Calculated properties

DFT (PBE) predicts that hexagonal Y2MgTe4 (space group P-6m2) (+1% equibiaxial strain in (0001)) has an out-of-plane strain ε_⊥ for the (0001) orientation of -0.549 %.

DFT (PBE) gives MnHfO3 (space group R3c) (+0.75% biaxial strain in the (0001) plane) an out-of-plane strain ε_⊥ for the (0001) orientation of -0.771 %.

r²SCAN+D3(BJ) predicts that CdI2-type MgI2 (space group P-3m1) (-0.8% biaxial strain in the (0001) plane) has an out-of-plane strain ε_⊥ for the (0001) orientation of 0.442 %.

PBE+D3(BJ) gives berndtite (stannic sulfide) (space group P-3m1) (+3% equibiaxial strain in (0001)) an out-of-plane strain ε_⊥ for the (0001) orientation of -3.064 %.

r2SCAN meta-GGA predicts that Nb2CAs MAX phase (space group P6_3/mmc) (+1.5% equibiaxial strain in (0001)) has an out-of-plane strain ε_⊥ for the (0001) orientation of -1.167 %.

DFT-LDA predicts that hexagonal SnCu3 (space group P6_3/mmc) (-3% equibiaxial strain in (0001)) has an out-of-plane strain ε_⊥ for the (0001) orientation of 3.039 %.

DFT (PBEsol) predicts that WC-type tantalum(III) nitride (+2.4% equibiaxial strain in (0001)) has an out-of-plane strain ε_⊥ for the (0001) orientation of -0.827 %.

DFT (PBEsol) gives hexagonal close-packed platinum (+4.5% equibiaxial strain in (0001)) an out-of-plane strain ε_⊥ for the (0001) orientation of -5.787 %.

DFT (PBE) gives wurtzite gallium monoarsenide (space group P6_3mc) (+2.4% equibiaxial strain in (0001)) an out-of-plane strain ε_⊥ for the (0001) orientation of -0.701 %.

PBE+D3(BJ) predicts that trigonal ordered WSe1.75Te0.25 (space group P3m1) (-2.4% equibiaxial strain in (0001)) has an out-of-plane strain ε_⊥ for the (0001) orientation of 0.969 %.

DFT (PBEsol) predicts that rhombohedral Hf4TaC2N3 (space group R-3m) (+0.8% equibiaxial strain in (0001)) has an out-of-plane strain ε_⊥ for the (0001) orientation of -0.634 %.

DFT (PBE) gives CaCdZnS3 (space group P3m1) (-2% biaxial strain in the (0001) plane) an out-of-plane strain ε_⊥ for the (0001) orientation of 1.490 %.